DFT results

trigonal TbCrTeO$_{6}$ in P-31c, element: Cr; r2SCAN+U+V (U and V by linear response) (remark: 4f moments left out); largest atomic magnetic moment from r²SCAN+U+V: 2.49 μB